First-principles data

We ran r²SCAN on Ti5TaC6 (C2/m) and found that its phonon contribution to the Helmholtz free energy (T = 50 K) is 81 meV atom⁻¹, its phonon contribution to the Helmholtz free energy (T = 100 K) is 81 meV atom⁻¹, its phonon contribution to the Helmholtz free energy (T = 200 K) is 76 meV atom⁻¹, its phonon contribution to the Helmholtz free energy (T = 298 K) is 65 meV atom⁻¹, its phonon contribution to the Helmholtz free energy (T = 600 K) is -2 meV atom⁻¹ and its phonon contribution to the Helmholtz free energy (T = 1000 K) is -143 meV atom⁻¹.

We ran r²SCAN on NiAs-type chromium(II) selenide (P6_3/mmc, No. 194) and found that its phonon contribution to the Helmholtz free energy (T = 50 K) is 26 meV atom⁻¹, its phonon contribution to the Helmholtz free energy (T = 100 K) is 22 meV atom⁻¹, its phonon contribution to the Helmholtz free energy (T = 200 K) is 1 meV atom⁻¹, its phonon contribution to the Helmholtz free energy (T = 298 K) is -32 meV atom⁻¹, its phonon contribution to the Helmholtz free energy (T = 600 K) is -175 meV atom⁻¹ and its phonon contribution to the Helmholtz free energy (T = 1000 K) is -425 meV atom⁻¹.

We ran r²SCAN on Zn2PdO4 (Imma, No. 74) and found that its mean phonon frequency is 354 cm^-1, its Debye characteristic temperature from the first moment of the phonon spectrum is 679 K, its widest phononic band gap is 0 cm^-1, its zero-point energy is 65.9 meV atom⁻¹ and its specific heat at constant volume at 298 K is 0.445 J/g·K.

We ran r²SCAN on layered perovskite K2MgF4 and found that its maximum polar-mode LO frequency ω_LO is 552 cm^-1.

We ran r²SCAN on 4H-PbI2 (P63mc) and found that its n (E ⊥ c) is 2.466 and its refractive index n_c (E ∥ c) is 2.156. Experimentally, PbI2 (P-3m1) has a refractive index of 2.8 (at 589 nm, in the basal plane) and a refractive index of 2.13 (at 589 nm, along c).

We ran r²SCAN+U on MoO2Te (P-1, No. 2) (for T = 600 K) (remark: metallic, and in good metals electrons carry most of the heat; the lattice part leaves out scattering by electrons, so may be too high) and found that its phononic part of the thermal conductivity is 3.6 W/m-K, its isotopically pure lattice thermal conductivity is 3.7 W/m-K, its κ_L at 100 nm grain size is 3.2 W/m-K, its thermal diffusivity α (lattice only) is 1.4 mm²/s, its C_V is 2.57 MJ/(m³ K) and its anharmonic linewidth/frequency (heat-capacity-weighted, %) is 4.9.

When Ba5In4Te4S7 (Imm2, No. 44) is calculated with r²SCAN and r²SCAN+rVV10 (remark: signs depend on the cell's orientation), the ionic part of the EO coefficient r23 is -1.06 pm/V, the ionic part of the EO coefficient r42 is -0.66 pm/V, the ionic part of the EO coefficient r33 is 0.19 pm/V, the ionic part of the EO coefficient r13 is -0.53 pm/V and the ionic part of the EO coefficient r51 is -0.45 pm/V.

When mobile electrons in Ag2GeTeS2 (Imm2, No. 44) is calculated with HSE06+SOC, the Seebeck coefficient at 900 K and a carrier concentration of 1e+18 cm⁻³ is -566 uV/K, the Seebeck coefficient at 900 K and a carrier concentration of 1e+19 cm⁻³ is -383 uV/K, the Seebeck coefficient at 900 K and a carrier concentration of 1e+20 cm⁻³ is -219 uV/K and the Seebeck coefficient at 900 K and a carrier concentration of 1e+21 cm⁻³ is -70 uV/K.